Computed values

The etch step NF3(g) → F (on 1 Al) + NF2 (on 2 Al) (NF3 breaking its N-F bond) on (111)-oriented aluminum with a clean surface (1.10 nm² supercell) was studied in r2SCAN+rVV10, where its F-N distance at the transition state (a bond that the reaction breaks) equals 1.55 Å and its lower bound on the transition state's imaginary frequency equals 426 cm-1.
*Ta(NH2)I → *Ta(HI)(NH) on ε-TaN(10-11) (N-terminated) was studied in rev-vdW-DF2, where its N-H distance in the transition state (breaking bond) equals 2.40 Å, its I-H distance in the transition state (forming bond) equals 1.65 Å, its magnitude of the transition state's imaginary frequency (rigid slab) equals 385 cm-1, its net Bader charge on the adsorbate in the transition state equals 0.47 e and its zero-point correction to the forward barrier equals -0.21 eV.